First-principles data

With r²SCAN, we obtain for CrNi3B4 (Pmm2, orthorhombic) an average volume per atom of 8.0 Å³/atom.
With HSE06, we obtain for MnCoNiAl (F-43m, cubic) a volumetric mass density of 6.86 g cm⁻³.
With r2SCANh, we obtain for LuCuS2 (P3m1, trigonal) a formation energy per atom of -1.61 eV per atom.
With r²SCAN, we obtain for Ti3C2 (P-3m1) a calculated E_gap of 0.00 eV.